First-principles data

## bixbyite indium oxide, Ti–O defect pair (Ti_In–O_i), charge +2, spin 1/2, on the In site with 6 O at a mean 2.19 Å, about C1 symmetry, nucleus: In with 6 O at 2.10 to 2.31 Å, 4.52 Å from the atom with the most spin
DD-PBE0 on HSE06 geometries results
¹¹⁵In nuclear quadrupole coupling constant: 201 MHz
net spin within the atom's Voronoi cell: -0.001 electrons

## InGaZnO4 (P2/m), Li on Zn's site next to Sn on Ga's site, Ga and Zn ordered in rows, charge +1, spin 1/2, about C1 symmetry, nucleus: In with 6 O at 2.15 to 2.24 Å, 4.61 Å from the atom with the most spin
PBEsol on HSE06 geometries results
¹¹⁵In nuclear quadrupole coupling constant: 192 MHz
net spin within the atom's Voronoi cell: 0.000 electrons